Calculated properties

DFT-PBE predicts that LiO₄Cl (space group Cmcm) has a density of 2.289 g/cm³, a mean distance to the nearest neighbour of 1.561 Å, a lattice constant a of 6.516 Å and a mean distance from Li to its 8 nearest neighbours of 2.442 Å. Experimentally, LiO4Cl (Pnma) has a density of 2.43 g/cm³ (given as specific gravity).
DFT-PBE predicts that PdSeS (space group P2₁3) has a density of 6.305 g/cm³, a mean distance to the nearest neighbour of 2.348 Å, a lattice constant a of 6.119 Å, a mean distance from Se to its 4 nearest neighbours of 2.528 Å and a mean distance from S to its 4 nearest neighbours of 2.468 Å.
DFT-PBEsol predicts that Sr₂BiNbO₆ (space group I4/m) has a density of 6.515 g/cm³, a mean distance to the nearest neighbour of 2.137 Å, a lattice constant a of 5.845 Å, a lattice constant c of 8.553 Å and a mean distance from Sr to its 8 nearest neighbours of 2.758 Å.
DFT-PBE predicts that HfVB₄ (space group Immm) has a density of 8.350 g/cm³, a mean distance to the nearest neighbour of 1.982 Å, a lattice constant a of 3.084 Å, a lattice constant b of 5.314 Å, a lattice constant c of 6.618 Å and a mean distance from Hf to its 12 nearest neighbours of 2.431 Å.
DFT-PBEsol gives Ga₆AlInP₆As₂ (space group P1) a density of 4.350 g/cm³, a mean distance to the nearest neighbour of 2.375 Å, a lattice constant a of 6.799 Å, a lattice constant b of 7.843 Å, a lattice constant c of 7.850 Å and a mean distance from Al to its 4 nearest neighbours of 2.383 Å.
DFT-PBEsol gives Cd₆Zn₄S₆TeSe₃ (space group P1) a density of 5.131 g/cm³, a mean distance to the nearest neighbour of 2.438 Å, a lattice constant a of 7.018 Å, a lattice constant b of 8.168 Å, a lattice constant c of 9.235 Å and a mean distance from Se to its 4 nearest neighbours of 2.591 Å.
DFT-PBEsol predicts that Ca₃LaIn₄ (space group I4̄m2) has a density of 5.318 g/cm³, a mean distance to the nearest neighbour of 3.235 Å, a lattice constant a of 7.303 Å, a lattice constant c of 8.412 Å, a mean distance from Ca to its 12 nearest neighbours of 3.454 Å and a mean distance from La to its 12 nearest neighbours of 3.458 Å.
DFT-r2SCAN gives Sc₂O₃ (space group Pbcn) a density of 4.019 g/cm³, a mean distance to the nearest neighbour of 2.073 Å, a lattice constant a of 7.758 Å, a lattice constant b of 5.346 Å, a lattice constant c of 5.496 Å and a mean distance from Sc to its 6 nearest neighbours of 2.140 Å. Measurements on Sc2O3 (Ia-3) find a density of 3.864 g/cm³ (powder, given as specific gravity).
DFT-PBE gives Si₂GeC (space group P4̄m2) a density of 3.816 g/cm³, a mean distance to the nearest neighbour of 2.082 Å, a mean distance from C to its 4 nearest neighbours of 2.002 Å and a mean distance from Ge to its 4 nearest neighbours of 2.324 Å.
DFT-PBE predicts that Sr3CaHg2Sn2 (space group P-4m2) has a density of 6.100 g/cm³, a mean distance to the nearest neighbour of 3.441 Å, a lattice constant a of 5.678 Å, a lattice constant c of 7.950 Å, a mean distance from Sr to its 8 nearest neighbours of 3.481 Å and a mean distance from Ca to its 8 nearest neighbours of 3.421 Å.
DFT-r2SCAN predicts that Lu₂TaNbO₈ (space group Immm) has a density of 8.095 g/cm³, a mean distance to the nearest neighbour of 2.014 Å, a lattice constant a of 6.403 Å, a lattice constant b of 6.851 Å, a lattice constant c of 7.032 Å and a mean distance from Ta to its 6 nearest neighbours of 2.009 Å.
DFT (LDA) predicts that Cd₃ZnTe₂Se₂ (space group Cmm2) has a density of 5.924 g/cm³, a mean distance to the nearest neighbour of 2.558 Å, a lattice constant a of 8.628 Å, a lattice constant b of 8.691 Å, a lattice constant c of 6.099 Å and a mean distance from Te to its 4 nearest neighbours of 2.714 Å.
r2SCAN+D3(BJ) predicts that TaNbW₂SeS₇ (space group Pm) has a density of 6.882 g/cm³, a mean distance to the nearest neighbour of 2.440 Å, a lattice constant a of 5.659 Å, a lattice constant b of 3.260 Å, a lattice constant c of 12.36 Å and a β of the conventional cell of 90.09 °.
DFT-PBEsol predicts that MgCdZn₄O₆ (space group P3) has a density of 5.474 g/cm³, a mean distance to the nearest neighbour of 1.983 Å, a lattice constant a of 5.724 Å, a lattice constant c of 5.284 Å, a mean distance from Mg to its 4 nearest neighbours of 1.953 Å and a mean distance from Cd to its 4 nearest neighbours of 2.190 Å.
DFT-PBE gives Cd₂HfZrO₆ (space group R3) a density of 7.194 g/cm³, a mean distance to the nearest neighbour of 2.124 Å, a lattice constant a of 5.640 Å, a lattice constant c of 14.84 Å, a mean distance from Zr to its 6 nearest neighbours of 2.133 Å and a mean distance from Hf to its 6 nearest neighbours of 2.107 Å.
DFT-PBE gives ordered In₀.₅Al₀.₅P (space group Cm) a density of 3.599 g/cm³, a mean distance to the nearest neighbour of 2.427 Å and a mean distance from In to its 4 nearest neighbours of 2.539 Å.
DFT-PBE predicts that SnSi7 (space group P-43m) has a density of 2.960 g/cm³, a mean distance to the nearest neighbour of 2.413 Å, a lattice constant a of 5.613 Å, a mean distance from Si to its 4 nearest neighbours of 2.416 Å and a mean distance from Sn to its 4 nearest neighbours of 2.547 Å.
DFT-PBEsol gives Zr2SnGeO8 (space group I-42m) a density of 6.414 g/cm³, a mean distance to the nearest neighbour of 1.951 Å, a lattice constant a of 4.992 Å, a lattice constant c of 10.43 Å, a mean distance from Zr to its 4 nearest neighbours of 2.039 Å and a mean distance from Sn to its 4 nearest neighbours of 2.161 Å.
DFT-PBE gives BaSrZrRuO₆ (space group Cm) a density of 6.163 g/cm³, a mean distance to the nearest neighbour of 2.172 Å, a lattice constant a of 10.80 Å, a lattice constant b of 3.275 Å, a lattice constant c of 7.822 Å and a β of the conventional cell of 90.46 °.
DFT-PBE gives InAlPSb (space group Pm) a density of 4.363 g/cm³, a mean distance to the nearest neighbour of 2.544 Å, a lattice constant a of 7.444 Å, a lattice constant b of 4.290 Å, a lattice constant c of 7.454 Å and a β of the conventional cell of 109.7 °.
DFT-PBE predicts that BaSr₂HfTi₂O₉ (space group P3̄m1) has a density of 6.176 g/cm³, a mean distance to the nearest neighbour of 2.155 Å, a lattice constant a of 5.701 Å, a lattice constant c of 6.981 Å, a mean distance from Ba to its 12 nearest neighbours of 2.857 Å and a mean distance from Sr to its 12 nearest neighbours of 2.848 Å.
DFT-PBE predicts that ordered Ta₀.₇₅Nb₀.₂₅ (space group Fm3̄m) has a density of 14.47 g/cm³, a mean distance to the nearest neighbour of 2.872 Å, a lattice constant a of 6.634 Å, a mean distance from Ta to its 8 nearest neighbours of 2.872 Å and a mean distance from Nb to its 8 nearest neighbours of 2.872 Å.
DFT-PBE predicts that ordered PbSi₁.₂₅Ge₀.₇₅ (space group P3m1) has a density of 5.871 g/cm³, a mean distance to the nearest neighbour of 2.535 Å, a lattice constant a of 4.264 Å, a lattice constant c of 21.33 Å, a mean distance from Ge to its 4 nearest neighbours of 2.567 Å and a mean distance from Si to its 4 nearest neighbours of 2.602 Å.
DFT-PBEsol predicts that TiCo₆Si₅Ge (space group P6̄m2) has a density of 6.786 g/cm³, a mean distance to the nearest neighbour of 2.344 Å, a lattice constant a of 4.828 Å, a lattice constant c of 7.448 Å, a mean distance from Ge to its 6 nearest neighbours of 2.355 Å and a mean distance from Si to its 6 nearest neighbours of 2.388 Å.
DFT-PBEsol gives TiV₃Mn₄B₄ (space group Amm2) a density of 6.734 g/cm³, a mean distance to the nearest neighbour of 2.141 Å, a lattice constant a of 4.323 Å, a lattice constant b of 7.415 Å, a lattice constant c of 7.134 Å and a mean distance from V to its 15 nearest neighbours of 2.536 Å.
DFT-PBEsol predicts that Si3C2Sn (space group Cmc21) has a density of 4.537 g/cm³, a mean distance to the nearest neighbour of 2.011 Å, a lattice constant a of 3.097 Å, a lattice constant b of 18.34 Å, a lattice constant c of 5.848 Å and a mean distance from Sn to its 4 nearest neighbours of 2.603 Å.
DFT-PBEsol predicts that BeZnCdTe₃ (space group Cc) has a density of 5.710 g/cm³, a mean distance to the nearest neighbour of 2.526 Å, a lattice constant a of 7.424 Å, a lattice constant b of 12.81 Å, a lattice constant c of 7.409 Å and a β of the conventional cell of 109.9 °.
DFT-r2SCAN gives Sc₃In₄GaBAl₃N₁₂ (space group P3) a density of 5.077 g/cm³, a mean distance to the nearest neighbour of 1.917 Å, a lattice constant a of 5.735 Å, a lattice constant c of 10.61 Å, a mean distance from Ga to its 4 nearest neighbours of 1.947 Å and a mean distance from In to its 4 nearest neighbours of 2.151 Å.
DFT-PBEsol gives La₂Ni₂Pd₂Zn₃Ge₃ (space group P3̄m1) a density of 8.285 g/cm³, a mean distance to the nearest neighbour of 2.648 Å, a lattice constant a of 5.343 Å, a lattice constant c of 8.286 Å, a mean distance from Pd to its 6 nearest neighbours of 2.583 Å and a mean distance from Ni to its 6 nearest neighbours of 2.583 Å.
DFT-PBE predicts that Cs₃OCl (space group P6₃/mmc) has a density of 3.851 g/cm³, a mean distance to the nearest neighbour of 3.050 Å, a lattice constant a of 7.867 Å, a lattice constant c of 7.243 Å and a mean distance from Cl to its 12 nearest neighbours of 4.131 Å.
DFT-PBE gives CaZn₄Pd (space group Cmmm) a density of 6.333 g/cm³, a mean distance to the nearest neighbour of 2.713 Å, a lattice constant a of 5.340 Å, a lattice constant b of 9.404 Å, a lattice constant c of 4.261 Å and a mean distance from Pd to its 6 nearest neighbours of 2.661 Å.
DFT-r2SCAN predicts that Ba3Al3Si2Ge (space group R32) has a density of 4.096 g/cm³, a mean distance to the nearest neighbour of 2.854 Å, a lattice constant a of 7.480 Å, a lattice constant c of 15.60 Å, a mean distance from Ge to its 3 nearest neighbours of 2.517 Å and a mean distance from Si to its 3 nearest neighbours of 2.482 Å.